doubly H-occupied O vacancy in amorphous indium gallium oxide (In/Ga = 2/1)
functional: DD-PBE0
remark: a learned potential made the glass; not checked against measurements; only 4 of 8 sites gave a value
reaction energy per H for filling the vacancy with H from H2(g), standard deviation over sites (q = 0 empty, q = 0 filled, E_F at CBM): 0.21 eV
reaction energy per H for filling the vacancy with H from H2(g), standard deviation over sites (q = +2 empty, q = 0 filled, E_F at CBM): 0.19 eV